DFT results

compound, system, method, remark, "vacuum level shift relative to the unmodified surface, referenced to the electrostatic potential deep in the slab [eV]"
initially bare 4H-SiC(112̄0) after adsorption of 7.5 S per nm², 1.07 nm² cell, HSE06//r2SCAN+rVV10, r2SCAN+rVV10 missed its lab check on level shifts, 0.33